We ran r²SCAN+rVV10 on Cs$_2$AgSbTe$_4$ (space group Fddd, no. 70) and found that its ΔE$_f$ is -0.52 eV per atom.
We ran HSE06 hybrid DFT on La$_8$ZnGa$_{16}$O$_{35}$ (space group C2/m, no. 12) and found that its ΔE$_f$ is -2.32 eV per atom.